compound	symmetry	method	result
TaRhGe	Pnma	DFT (r2SCAN)	first moment of the normalized phonon density of states 174 cm^-1; TD derived from the average phonon frequency 335 K; widest phononic band gap 17 cm^-1; ZPE 32.4 meV per atom; constant-volume specific heat capacity at 298 K 0.196 J g⁻¹ K⁻¹
Ba4NiO6	R-3c	r2SCAN+U	mean phonon frequency ⟨ω⟩ for Ba atoms 106 cm^-1; mean phonon frequency ⟨ω⟩ for Ni atoms 301 cm^-1; mean phonon frequency ⟨ω⟩ for O atoms 339 cm^-1
SrAl2Ge2	P-3m1	DFT (r2SCAN)	mean phonon frequency ⟨ω⟩ for Sr atoms 113 cm^-1; mean phonon frequency ⟨ω⟩ for Al atoms 253 cm^-1; mean phonon frequency ⟨ω⟩ for Ge atoms 161 cm^-1
Ca3SbBO3	P63/mmc	DFT (r2SCAN)	mean phonon frequency ⟨ω⟩ for Ca atoms 191 cm^-1; mean phonon frequency ⟨ω⟩ for Sb atoms 102 cm^-1; mean phonon frequency ⟨ω⟩ for B atoms 902 cm^-1; mean phonon frequency ⟨ω⟩ for O atoms 459 cm^-1
TmRuSi	Pnma	DFT (r2SCAN)	mean phonon frequency ⟨ω⟩ for Tm atoms 106 cm^-1; mean phonon frequency ⟨ω⟩ for Ru atoms 157 cm^-1; mean phonon frequency ⟨ω⟩ for Si atoms 300 cm^-1
magnesium sulphide (MgS)	F-43m	DFT (r2SCAN)	mean phonon frequency ⟨ω⟩ for Mg atoms 260 cm^-1; mean phonon frequency ⟨ω⟩ for S atoms 239 cm^-1
Ba4In2Se2S5	P4/mbm	r2SCAN+rVV10	mean phonon frequency ⟨ω⟩ for Ba atoms 86 cm^-1; mean phonon frequency ⟨ω⟩ for In atoms 131 cm^-1; mean phonon frequency ⟨ω⟩ for Se atoms 124 cm^-1; mean phonon frequency ⟨ω⟩ for S atoms 206 cm^-1
La3CdAlS7	P63	DFT (r2SCAN)	mean phonon frequency ⟨ω⟩ for La atoms 102 cm^-1; mean phonon frequency ⟨ω⟩ for Cd atoms 102 cm^-1; mean phonon frequency ⟨ω⟩ for Al atoms 332 cm^-1; mean phonon frequency ⟨ω⟩ for S atoms 222 cm^-1
InSiS3	P-31m	r2SCAN+rVV10	mean phonon frequency ⟨ω⟩ for In atoms 112 cm^-1; mean phonon frequency ⟨ω⟩ for Si atoms 394 cm^-1; mean phonon frequency ⟨ω⟩ for S atoms 252 cm^-1
bismuth copper selenium oxide (BiCuOSe)	P4/nmm	DFT (r2SCAN)	mean phonon frequency ⟨ω⟩ for Bi atoms 88 cm^-1; mean phonon frequency ⟨ω⟩ for Cu atoms 93 cm^-1; mean phonon frequency ⟨ω⟩ for O atoms 347 cm^-1; mean phonon frequency ⟨ω⟩ for Se atoms 131 cm^-1
Na2Ni(SeO4)2·2H2O	P-1	r2SCAN+U	mean phonon frequency ⟨ω⟩ for Na atoms 161 cm^-1; mean phonon frequency ⟨ω⟩ for Ni atoms 212 cm^-1; mean phonon frequency ⟨ω⟩ for H atoms 1699 cm^-1; mean phonon frequency ⟨ω⟩ for Se atoms 335 cm^-1; mean phonon frequency ⟨ω⟩ for O atoms 448 cm^-1
monoclinic Ba2CoSi2O7	-	r2SCAN+U	mean phonon frequency ⟨ω⟩ for Ba atoms 100 cm^-1; mean phonon frequency ⟨ω⟩ for Co atoms 210 cm^-1; mean phonon frequency ⟨ω⟩ for Si atoms 582 cm^-1; mean phonon frequency ⟨ω⟩ for O atoms 464 cm^-1